| Compound | System | Theory | Remark | Result |
|---|---|---|---|---|
| gas-phase protonolysis TS for MoBr<sub>4</sub> + HI → MoBr<sub>3</sub>I + HBr | on the S = 1 surface | ωB97X-D3(BJ) | - | magnitude of the imaginary vibrational frequency 114 cm⁻¹; Hirshfeld fragment charge (first reactant) 0.11 e; net spin population on the first reactant fragment 1.88 |
| MoOF<sub>4</sub> + N<sub>2</sub>H<sub>4</sub> → Mo(NH<sub>2</sub>NH)(OH)F<sub>4</sub> addition transition state in the gas phase | reaction path with 2S+1 = 1 | ωB97X-D3(BJ) | - | magnitude of the imaginary vibrational frequency 1602 cm⁻¹; Hirshfeld fragment charge (first reactant) -0.37 e |
| TS of the oxidative addition RhCl(CO)(g) + H<sub>2</sub>(g) → RhH<sub>2</sub>Cl(CO)(g) | reaction path with 2S+1 = 1 | ωB97X-D3(BJ) | spin-contaminated | magnitude of the imaginary vibrational frequency 39 cm⁻¹; Hirshfeld fragment charge (first reactant) 0.00 e |
| RhCl3 + Si2H6 → RhHCl2 + SiH3SiH2Cl TS (ligand exchange, gas phase) | triplet channel | ωB97X-D3(BJ) | - | magnitude of the imaginary vibrational frequency 112 cm⁻¹; rhodium–silicon interatomic distance for the additional bond joining the reactants 2.57 Å; Mayer bond order of the extra rhodium–silicon bond connecting the two reactant fragments 0.46; Hirshfeld fragment charge (first reactant) -0.12 e; net spin population on the first reactant fragment 2.03 |
| TS of the oxidative addition Ru(C<sub>6</sub>H<sub>6</sub>)(g) + NH<sub>3</sub>(g) → RuH(C<sub>6</sub>H<sub>6</sub>)(NH<sub>2</sub>)(g) | reaction path with 2S+1 = 1 | ωB97X-D3(BJ) | - | magnitude of the imaginary vibrational frequency 1199 cm⁻¹; Hirshfeld fragment charge (first reactant) 0.08 e |
| gas-phase protonolysis TS for TaBr<sub>5</sub> + CH<sub>3</sub>OH → Ta(CH<sub>3</sub>O)Br<sub>4</sub> + HBr | reaction path with 2S+1 = 1 | ωB97X-D3(BJ) | - | magnitude of the imaginary vibrational frequency 701 cm⁻¹; Hirshfeld fragment charge (first reactant) -0.04 e |
| the transition state of the gas-phase reaction Al(CH3)3 + Si(OCH3)(OSiH3)3 → Al(CH3O)(CH3)2 + Si(CH3)(OSiH3)3 | singlet path; second reactant: a molecular model of a methoxy group; surface modeled: silica | ωB97X-D3(BJ) | - | magnitude of the imaginary vibrational frequency 63 cm⁻¹; aluminum–silicon interatomic distance for the additional bond joining the reactants 2.82 Å; Mayer bond order of the extra aluminum–silicon bond connecting the two reactant fragments 0.12; Hirshfeld fragment charge (first reactant) 0.15 e |
| the transition state of the gas-phase ligand exchange Ru(C2H5)Cp(CO)2 + AlH3 → RuH(C2H5)(CO)2 + AlH2Cp | singlet path, step 1 of 2 | ωB97X-D3(BJ) | - | magnitude of the imaginary vibrational frequency 285 cm⁻¹; ruthenium–aluminum interatomic distance for the additional bond joining the reactants 3.09 Å; Mayer bond order of the extra ruthenium–aluminum bond connecting the two reactant fragments 0.14; Hirshfeld fragment charge (first reactant) 0.23 e |
| gas-phase protonolysis TS for In(CH<sub>3</sub>)<sub>3</sub> + HI → In(CH<sub>3</sub>)<sub>2</sub>I + CH<sub>4</sub> | reaction path with 2S+1 = 1 | ωB97X-D3(BJ) | - | magnitude of the imaginary vibrational frequency 634 cm⁻¹; Hirshfeld fragment charge (first reactant) 0.01 e |
| transition state of the gas-phase silylation Hf(N(CH3)2)4 + SiH4 → Hf(N(CH3)2)3(SiH3) + HN(CH3)2 | reaction path with 2S+1 = 1 | ωB97X-D3(BJ) | - | magnitude of the imaginary vibrational frequency 1357 cm⁻¹; hafnium–hydrogen interatomic distance for the additional bond joining the reactants 2.17 Å; Mayer bond order of the extra hafnium–hydrogen bond connecting the two reactant fragments 0.18; Hirshfeld fragment charge (first reactant) 0.16 e |
| the transition state of the gas-phase silylation RuCp2 + SiH4 → Ru(SiH3)Cp + CpH | singlet path, step 2 of 2 | ωB97X-D3(BJ) | - | magnitude of the imaginary vibrational frequency 770 cm⁻¹; ruthenium–hydrogen interatomic distance for the additional bond joining the reactants 1.64 Å; Mayer bond order of the extra ruthenium–hydrogen bond connecting the two reactant fragments 0.51; Hirshfeld fragment charge (first reactant) 0.21 e |
| gas-phase silyl-transfer TS leading from the reactants BBr<sub>3</sub> and Si<sub>2</sub>H<sub>6</sub> to the products BBr<sub>2</sub>SiH<sub>3</sub> and SiH<sub>3</sub>Br | reaction path with 2S+1 = 1 | ωB97X-D3(BJ) | - | magnitude of the imaginary vibrational frequency 104 cm⁻¹; bromine–silicon interatomic distance for the additional bond joining the reactants 2.72 Å; Mayer bond order of the extra bromine–silicon bond connecting the two reactant fragments 0.33; boron–silicon interatomic distance for the additional bond joining the reactants 2.37 Å; Mayer bond order of the extra boron–silicon bond connecting the two reactant fragments 0.28; Hirshfeld fragment charge (first reactant) -0.13 e |